Calculated properties

ZrPd2Cu [Pmmn], (100) surface, 9.1 Å film
functional: r²SCAN
work function Φ: 4.3 eV

NbW [Fd-3m], (111) facet, film thickness 11.1 Å
functional: HSE
work function Φ: 3.5 eV